Simulation summary

| compound | symmetry | system | functional | remark | result |
|---|---|---|---|---|---|
| Ni2NbGe2 | I4/mmm | - | vdW-DF2 | - | E_f -0.02 eV/atom |
| Se7Y2Zr2 | #12 | - | DFT (r2SCAN) | - | directional harmonic mean hole mass ⟨1/mh*⟩⁻¹ 0.569 m0 |
| Ga9Mn3Y | #12 | - | DFT (r2SCAN) | - | total magnetic moment per atom 0.66 Bohr magnetons per atom |
| CoOF | P41212 | spins up-down-up-down | DFT (r2SCAN) | - | D(E) averaged from about 0.4 eV below to about 0.4 eV above EF 0.341 states/eV per atom; maximum site-projected spin moment 1.973 Bohr magnetons; energy relative to the state initialized with parallel spins -55.15 meV per Co atom |
| Mn4Mo5Ti | #123 | - | PET-OMat-S (machine-learned potential) | without LO-TO splitting | highest Γ-point phonon frequency 289 1/cm |
| C12H32N2Se9 | #5 | - | HSE03 | - | computed direct band gap 2.307 eV |
| Zr4MoGe3 | I4/mcm | - | PET-MAD-S 1.6 (machine-learned potential) | - | mean atomic volume 18.5 Å³/atom |
| Cr2Nb6Sn | #44 | - | DFT (r2SCAN) | - | D(E) averaged from about 0.2 eV below to about 0.2 eV above EF 0.971 states/eV per atom |